Computed values

When Sb2S2Se (R-3m) (-1.5% biaxial strain in the (0001) plane) is calculated with LDA (remark: doubtful: it relaxed to a cell whose proportions differ from the given one's by over 8%), the E(ε) − E(0) is 3.561 meV atom⁻¹ and the average in-plane stress (tensile positive) is -1.623 GPa.

We ran r²SCAN+D3(BJ)-ATM on tetragonal YHfInAl (#99) and found that its volume is 22 Å³ per atom.